Compound & System & Theory & Bader charge of the reacting Ru atom at the transition state [e] & Bader charge of the reacting Si atom at the transition state [e] & Bader charge of the reacting N atom at the transition state [e] \\
\hline
ruthenium (0001) surface with an ordered (2×2) oxygen adlayer in hcp hollows at 1/4 monolayer coverage & reaction SiMe3(NMe2) → SiMe3* + NMe2* (SiMe3(NMe2) = (dimethylamino)trimethylsilane), A = 1.01 nm² per cell & r2SCAN+rVV10 & 0.36 & 2.99 & -1.10 \\